DFT results

With r2SCAN+rVV10 with HSE06 band edges, we obtain for a film of rhombohedral BaTiF6(11-20) on orthorhombic Ba2ZnAs2(010) an Ev(BaTiF6) - Ev(Ba2ZnAs2) of -6.13 eV and an Ec(BaTiF6) - Ec(Ba2ZnAs2) of -0.611 eV.
Calculations on a film of monoclinic Cu2SiSe3(010) on tetragonal AlInP2(112) [zincblende (110)] with r2SCAN+rVV10 with HSE06 band edges yield an Ev(Cu2SiSe3) - Ev(AlInP2) of 0.733 eV and an Ec(Cu2SiSe3) - Ec(AlInP2) of -0.0405 eV.
Calculations on HfTi2N2 [Immm] with r2SCAN yield a calculated density of 8.16 g/cc, a formation energy ΔEcp relative to the most competing phases of -17 meV/atom, a cohesive energy of 6.74 eV atom⁻¹ and a total density of states (TDOS) at EF of 0.40 per eV per atom.
With r2SCAN+rVV10, we obtain for P4/mmm TiAl(110) on R-3m TlErS2(0001) a shortest distance across the interface of 2.78 Å and an interface dipole of 0.693 eV.
With r2SCAN+rVV10, we obtain for the TiSi2(010) (Cmcm)/rhombohedral Fe2O3(10-11) interface a shortest distance across the interface of 1.91 Å and an interface dipole of -0.802 eV.
With r2SCAN+rVV10, we obtain for the tetragonal MnIr(101)/CuAl2-type FeSn2(110) interface an interfacial work of separation of 2.76 J m⁻², a shortest distance across the interface of 2.60 Å and a CPD of 0.542 eV.
Calculations on the tetragonal NbAs(103)/aragonite-type NdBO3(100) interface, coincidence cell 2 with r2SCAN+rVV10 (remark: this method failed a lab check: work of separation) yield an interfacial work of separation of 1.21 J m⁻².
With r2SCAN+rVV10, we obtain for Ag(111) on SiO2(100) (rutile structure) (remark: this method failed a lab check: a work of adhesion's change between two substrates) an interfacial work of separation of 0.370 J m⁻², a work of adhesion Wad (at most 2γ_metal) of 0.374 J m⁻² and a θc of 134 degrees. Experiment gives Ag on SiO2 a work of adhesion of 0.174 J/m² (1373 K, liquid metal, in He-5%H2, sessile drop).
Calculations on a film of rhombohedral LiCoO2(0001) on layered LiNbO2(0001) with r2SCAN+rVV10 with HSE06 band edges yield an Ev(LiCoO2) - Ev(LiNbO2) of -2.72 eV and an Ec(LiCoO2) - Ec(LiNbO2) of -0.824 eV.
With r2SCAN+rVV10, we obtain for MnN [F-43m] a volume per atom of 10.8 Å^3/atom.
With r2SCAN+rVV10, we obtain for FePS3 (2L) a normal stiffness per unit area of 57.3 GPa/nm, an interlayer shear force constant per unit area of 13.2 GPa/nm and a vertical gap between the layers' outermost atomic centres of 3.27 Å.
With r2SCAN+rVV10, we obtain for the fcc Rh(111)/body-centered tetragonal In(001) interface an interfacial work of separation of 3.19 J m⁻², a shortest distance across the interface of 2.62 Å and a CPD of 1.05 eV.
With HSE06 + spin-orbit coupling, we obtain for HgxMg1−xTe (x = 0.3125)/CdTe on CdTe(001) an Ec(CdTe) - Ec(Hg0.3125Mg0.6875Te) of -0.0834 eV, an Ev(Hg0.3125Mg0.6875Te) - Ev(CdTe) of -0.219 eV, a theoretical energy gap of Hg0.3125Mg0.6875Te of 1.57 eV and a theoretical energy gap of CdTe of 1.27 eV.
With r2SCAN+rVV10, we obtain for the tetragonal PbTiO3(100)/cubic CsBr(110) interface an interfacial work of separation of 0.619 J m⁻², a shortest distance across the interface of 2.75 Å and an interface dipole of 0.731 eV.
Calculations on the interface between amorphous ZrO2 and GaN with r2SCAN (remark: a learned potential made the glass) yield a gate dielectric density of 5.26 g/cc and an insulator's high-frequency relative permittivity ε∞ of 4.53.
With r2SCAN, we obtain for PrRh2Si2 [I4/mmm] a bulk elastic modulus of 144 GPa.